- AlN(0001) with 0.75 F per top-layer Al atom, Cl atom (bonded to Zr, and to Al of the surface; one of 2 alike) of intact adsorbed ZrCl4, areal coverage of 1.00 per square nanometer: r²SCAN+rVV10 (remark: the slab has an unscreened polarization field; a bond of the surface opens) interatomic distance between bonded Cl and Zr atoms 2.61 Å, adsorbate–substrate bond distance d(Cl–Al) 2.29 Å, height z (z = 0 at the top heavy atom of the adsorbate-free surface) 0.6 Å